amorphous SiO2 surface bearing 4.1 OH groups per nm², reaction O-[C10H23Si]* + HfCl4 → O-HfCl3* + [C10H23Si]Cl at a full inhibitor layer of (dimethylamino)dimethyl(octyl)silane (bound by SiMe2(nOct)(NMe2) + H* → SiC10H23* + C2H7N; 2.8 per nm²), 1.45 nm² supercell by ωB97M-V//r2SCAN+rVV10 (remark: not checked against measurements; an unconfirmed saddle; one patch of a glass that a learned potential made; the slab has a lower form) -> transition-state energy relative to the separated reactants 1.22 eV, energy barrier with respect to the adsorbed state 1.96 eV
amorphous HfO2 surface bearing 6.7 OH groups per nm², reaction O-H* + InMe3 → O-InMe2* + CH4 (InMe3 = trimethylindium) at a full inhibitor layer of butanethiol (bound by BuSH + OH* → C4H9S* + H2O; 3.3 per nm²), 1.19 nm² supercell by HSE06-D3(BJ)//r2SCAN+rVV10 (remark: not checked against measurements; one patch of a glass that a learned potential made) -> transition-state energy relative to the separated reactants -0.23 eV, energy barrier with respect to the adsorbed state 0.72 eV, increase in TS energy caused by the inhibitor, relative to the uninhibited surface, each at its best site 0.60 eV, ΔE, separated reactants → adsorbed products -2.14 eV, ΔE_r for non-interacting reactants going to non-interacting products -1.98 eV
pristine TiN(100), reaction RuO4 → RuO3* + O* at a full inhibitor layer of diethyl sulfide (bound by Et2S → C2H5S* + C2H5*; 2.2 per nm²), 1.78 nm² supercell by optB88-vdW//r2SCAN+rVV10 (remark: not checked against measurements; an unconfirmed saddle; other bonds change too) -> transition-state energy relative to the separated reactants -4.86 eV, increase in TS energy caused by the inhibitor, relative to the uninhibited surface, each at its best site 1.21 eV
bare W(110), reaction SiH(NMe2)3 → Si(NMe2)3* + H* (SiH(NMe2)3 = tris(dimethylamino)silane) at a full inhibitor layer of butanethiol (bound by BuSH → C4H9S* + ½ H2; 6.1 per nm²), 1.48 nm² cell by r2SCAN+rVV10 (remark: not checked against measurements; from a constrained structure, not a true saddle; the inhibitors move aside, over an unknown barrier) -> transition-state energy relative to the separated reactants 7.18 eV, energy barrier with respect to the adsorbed state 7.63 eV
bare ruthenium(0001), reaction [C5H14NSi]* + Ru(acac)3 → acac* + [C5H14NSi]Ru(acac)2* (Ru(acac)3 = tris(acetylacetonato)ruthenium) at a full inhibitor layer of (dimethylamino)trimethylsilane (bound by SiMe3(NMe2) → SiC5H14N* + ½ H2; 1.9 per nm²), 1.57 nm² supercell by rev-vdW-DF2//r2SCAN+rVV10 (remark: not checked against measurements; from a constrained structure, not a true saddle) -> transition-state energy relative to the separated reactants 3.20 eV, energy barrier with respect to the adsorbed state 4.04 eV
bare Cu(110), reaction MoO2Cl2 → MoO2Cl* + Cl* at a full inhibitor layer of aniline (bound by aniline → C6H6N* + ½ H2; 3.7 per nm²), 1.08 nm² cell by rev-vdW-DF2//r2SCAN+rVV10 (remark: not checked against measurements; an inhibitor lifts off the surface, over an unknown barrier; includes a rearrangement of the surface; the inhibitors move aside, over an unknown barrier; the top may be a constrained point on the way into the layer) -> transition-state energy relative to the separated reactants 0.96 eV
bare molybdenum(110), reaction [C4H9S]* + Si(OH)(OtBu)3 → OH* + [C4H9S]Si(OtBu)3 (Si(OH)(OtBu)3 = tris(tert-butoxy)(hydroxy)silane) at a full inhibitor layer of butanethiol (bound by BuSH → C4H9S* + ½ H2; 5.9 per nm²), 1.54 nm² supercell by r2SCAN+rVV10 (remark: not checked against measurements; a surface atom is drawn up, over an unknown barrier; an inhibitor lifts off the surface, over an unknown barrier; from a constrained structure, not a true saddle) -> transition-state energy relative to the separated reactants 8.52 eV, energy barrier with respect to the adsorbed state 9.17 eV
OH-covered wurtzite CoO(0001) (5.7 bridging OH/nm²) as a model for the native oxide on Co, reaction MoO2Cl2 → MoO2Cl2* (between the inhibitors) at a full inhibitor layer of 3-hexyne (bound by hexyne + H* → C6H11*; 2.8 per nm²), less one molecule per cell,, 1.40 nm² supercell by r2SCAN+rVV10 (remark: not checked against measurements; a lower path may exist; a surface atom is drawn up, over an unknown barrier; the reference layer relaxed to a lower form; the top may be a constrained point on the way into the layer) -> transition-state energy relative to the separated reactants -0.12 eV, energy barrier with respect to the adsorbed state 2.09 eV